Calculated properties

We ran r²SCAN+rVV10 with HSE06 band edges on Fm-3m Al(100) on Fm-3m Rb2Se(111), fit 2 (remark: this method failed a lab check: a barrier's change between two metals on one substrate) and found that its electron barrier is 2.21 eV and its hole barrier is 0.416 eV.
We ran r²SCAN+D4 on skippenite (Bi2TeSe2) [R-3m] and found that its net moment is 0.00 μB/atom.
We ran r2SCAN meta-GGA on A15 Nb3Te and found that its energy of formation is -0.23 eV/atom.
We ran r2SCAN meta-GGA on tetragonal magnesium iridium beryllium boride (Mg2Ir5BeB2) [P4/mbm] and found that its volume is 12.2 Å³/atom.